DFT results

vdW-DF2 predicts that Re2MoTe6 (space group C2/m, #12) (on the lattice of Ta2MoTe6) has a density of states within about 0.2 eV of the Fermi level of 1.031 states/eV per atom.

LDA gives SrPbZrVO6 (space group F-43m, #216) (on the lattice of SrCaZrVO6) a density of states within about 0.2 eV of the Fermi level of 0.366 states/eV per atom, a spin polarisation near the Fermi level of 44.96 % and a largest spin moment on one atom of 0.592 μB.

LDA predicts that ordered BaIn2.5Al1.5 (space group P-4m2, #115) (remark: doubtful) has a density of states within about 0.2 eV of the Fermi level of 0.300 states/eV per atom.

r²SCAN predicts that CrPt6Bi (space group P4/mmm) has a density of states within about 0.2 eV of the Fermi level of 0.997 states/eV per atom, a spin polarisation near the Fermi level of 47.05 % and a largest spin moment on one atom of 3.427 μB.

optB88-vdW predicts that BaCuGe2 (space group R-3m, #166) has a density of states within about 0.2 eV of the Fermi level of 0.364 states/eV per atom and a mean Fermi velocity of 6.392 10⁵ m/s.

vdW-DF-cx predicts that NbMoCr3C2 (space group Cm, #8) (+2% uniaxial strain along [001]) (remark: doubtful: the average over energy may be far from the value at the Fermi level itself, and can even change the other way) has a density of states within about 0.2 eV of the Fermi level of 0.662 states/eV per atom.

PBEsol predicts that Ba4Mg3Zn (space group P4/mmm) has a density of states within about 0.2 eV of the Fermi level of 0.829 states/eV per atom, a shear modulus (Hill average) of 12.62 GPa, a Young's modulus (Hill average) of 31.03 GPa, an elastic constant C11 of 28.79 GPa, an elastic constant C12 of 12.69 GPa and an elastic constant C13 of 15.39 GPa.

WC predicts that CoNiB2 (space group Amm2, #38) has a density of states within about 0.2 eV of the Fermi level of 0.513 states/eV per atom and a mean Fermi velocity of 3.283 10⁵ m/s.